Within r2SCAN+rVV10, Y$_2$RuO$_7$ (yttrium ruthenium oxide) (space group #4) is found to have a volume of 14.0 Å³ per atom.
Within DFT-r2SCAN, SrIrO$_4$ (strontium iridium oxide) (space group #14) is found to have a magnetic moment of 0.00 μB per atom.
the V-Ru-Au compound V$_2$RuAu (space group #139) was studied in DFT-r2SCAN, where its density equals 11.69 g/cm³, its cohesive energy equals 4.90 eV/atom and its states at Fermi level equals 0.718 per eV per atom.
Within r2SCAN+rVV10, BiIrO$_3$ (bismuth iridium oxide) (space group #11) is found to have a magnetic moment of 0.00 μB per atom.